First-principles data

When SnCdNa2S4 [No. 82] is calculated with r²SCAN+rVV10, the formation enthalpy is -0.94 eV/atom.

We ran r2SCAN on HfCu2Ba2S5 [No. 12] and found that its Ba root mean square displacement (1D RMSD) at 298 K is 0.107 Å, its Cu root mean square displacement (1D RMSD) at 298 K is 0.116 Å, its Hf root mean square displacement (1D RMSD) at 298 K is 0.093 Å and its S root mean square displacement (1D RMSD) at 298 K is 0.092 Å.

We ran r²SCAN+SOC on electrons in C2H10Li2N2O8S2 [C2/c] and found that its Seebeck coefficient α for a doping density of 1e+18/cm³ at 900 K is -643 μV K⁻¹, its Seebeck coefficient α for a doping density of 1e+19/cm³ at 900 K is -445 μV K⁻¹, its Seebeck coefficient α for a doping density of 1e+20/cm³ at 900 K is -250 μV K⁻¹ and its Seebeck coefficient α for a doping density of 1e+21/cm³ at 900 K is -81 μV K⁻¹.

When CrCu6O8 [No. 200] is calculated with r²SCAN+U (remark: without LO-TO splitting), the highest Γ-point phonon frequency is 625 cm^-1.

We ran r2SCAN on AlOsNbMg [No. 216] (at 600 kelvin) and found that its median phonon MFP for thermal transport is 21 nm, its median speed of heat-carrying phonons is 2.8 km/s and its median phonon scattering time for heat-carrying modes is 6.6 ps.

We ran r²SCAN+SOC on holes in Ba5Sb4 [Cmce] (remark: The undoped crystal's own electrons and holes change the coefficient by 10 μV/K or more up to 10¹⁹ per cm³ at 600 K and up to 10²⁰ at 900 K, and the second set's often at heavier doping and lower temperature too. Those values hang on the gap, and on giving electrons and holes the same relaxation time. r2SCAN usually makes a gap too narrow. HSE06 gives these bands a gap of 0.69 eV) and found that its Seebeck coefficient α for a doping density of 1e+18/cm³ at room temperature is 476 μV K⁻¹, its Seebeck coefficient α for a doping density of 1e+19/cm³ at room temperature is 282 μV K⁻¹, its Seebeck coefficient α for a doping density of 1e+20/cm³ at room temperature is 117 μV K⁻¹ and its Seebeck coefficient α for a doping density of 1e+21/cm³ at room temperature is 1 μV K⁻¹.

We ran r2SCAN on Zr2N2Se [No. 194] and found that its highest polar LO phonon frequency is 658 cm^-1.

We ran r2SCAN on LiVO5Te [No. 19] and found that its C44 is 31.5 GPa, its C55 is 41.4 GPa and its C66 is 30.1 GPa.